Computed values

Crystal, Symmetry, Case, Method, Result
Rb2Na2ThO4, C2/m, -, DD-r²SCANH, calculated smallest direct gap 4.923 eV
ordered In0.6Al0.4As, R3m, "[0001] axis strained by +4.5%, remaining dimensions unchanged", WC, calculated band gap 0.0 eV